Simulation summary

| Crystal | Symmetry | System | observed | Functional | Result |
|---|---|---|---|---|---|
| Ti3TcO | P4/nmm | - | - | DFT-PBEsol | net spin moment 0.00 μB/atom |
| TiAlLa3Te7 | P6_3 | - | - | DFT-r2SCAN | bulk modulus B0 38 GPa |
| zinc silicate | I-42d | - | Zn2SiO4 (willemite, R-3): band gap = 5.4 eV | DFT-HSE06 | computed min. direct gap 4.80 eV |
| Na7Sr8Mg9 | R-3m | - | - | DFT-r2SCAN | bulk modulus B0 17 GPa |
| MgTa9MoGa | P3c1 | - | - | DFT-r2SCAN | formation enthalpy 0.01 eV per atom |
| Na3Li3Lu4O9 | P2/m | - | - | HSE06, of the electrons alone, at long wavelengths | birefringence magnitude 0.167; refractive index 1.788 |
| Cs2MgGeTe4 | C2/c | - | - | r2SCAN+rVV10 | shear modulus 6 GPa; modulus of elasticity in tension 17 GPa |
| Ti2Cr2O7 | P-1 | - | - | r2SCAN+U | volume per atom 10.2 A^3/atom |
| BaCo2Ge2 | I4/mmm | - | - | DFT-r2SCAN | net spin moment 0.00 μB/atom |
| Mo3Ta | P4/mmm | spin-orbit: if heavy | - | the Boltzmann equation for a metal (r2SCAN, scaled by Ziman's formula, with PBEsol's spin-orbit correction) | r2SCAN Ziman electron-phonon resistivity at 77 K, SOC-corrected where applicable 0.55 μΩ cm |
| HgAl2GeAs4 | I-42m | temperature: 300, grain: 50 | - | Boltzmann equation in r2SCAN+rVV10 | mean κ_lat at room temperature obtained by solving the phonon Boltzmann equation with r2SCAN force constants 6.31 W/(m K); 300 K lattice thermal conductivity (LTC) in the lowest-κ direction from r2SCAN Boltzmann transport calculations 5.40 W/(m K); max/min LTC anisotropy at room temperature (DFT-r2SCAN + BTE) 1.25; mean relative phonon linewidth at room temperature (BTE, r2SCAN) 0.85 %; relative coherence contribution to the lattice thermal conductivity at room temperature (BTE, r2SCAN) 1.18 %; average lattice thermal conductivity at room temperature for a grain size of 50 nm (r2SCAN+rVV10) 2.7 W/(m K) |
| Ni7GeO12 | C2 | - | - | r2SCAN+U | computed min. direct gap 1.04 eV |